Calculated properties

HfPtS₄ (No. 10) by rev-vdW-DF2 → V/N 20.4 Å³/atom
CGe₇Si₈ (No. 5), biaxial ε∥ = -0.75%, (001) plane by LDA → harmonic mean of the directional hole effective masses 0.224 m_0
BaSrTi2O6 (Fm-3m) by SevenNet-l3i5 (machine-learned potential) → V/N 12.7 Å³/atom
CaFe₄Zr (No. 216) by rev-vdW-DF2 → magnetic moment 0.89 μB/atom
CSe₄Sn (No. 5), under 7.5 GPa pressure by PBEsol → V/N 18.8 Å³/atom
MoNb₂W₂ (No. 139), (001) in-plane biaxial strain of +4.5%, no out-of-plane cell relaxation by LDA → ⟨dNN⟩ 2.808 Å, shortest center-to-vertex distance in the Mo coordination polyhedron 2.826 Å, longest Mo bond length in the first coordination shell 2.826 Å
HfO₃Sr (No. 127), biaxial ε∥ = -4.5%, (110) plane by PBEsol (remark: doubtful) → E(ε) − E(0) 76.92 meV per atom
ordered NiSn₀.₇₅Si₀.₂₅ (No. 6), biaxial ε∥ = +1.5%, (010) plane by r2SCAN → longest Si bond length in the first coordination shell 2.488 Å, lattice strain perpendicular to the (010) planes -2.156 %
ReMoO5 (Cc), at 4 GPa by PBE (remark: doubtful: the average over energy may be far from the value at the Fermi level itself, and can even change the other way) → density of states within about 0.4 eV of the Fermi energy 0.370 states/eV per atom
CoFe₂Ni₅ (No. 47), biaxial ε∥ = -1.6%, (100) plane by SevenNet-0 (machine-learned potential) → E(ε) − E(0) 2.759 meV per atom, avg. in-plane stress (+ = tension) -2.415 GPa
ordered Al₀.₅Ga₁.₅O₃ (No. 8) by PBE (remark: doubtful: it includes the strain energy of another functional's geometry) → heat of formation -2.15 eV atom⁻¹
Al₂BaO₆Ti (No. 123) by r2SCAN → V/N 10.3 Å³/atom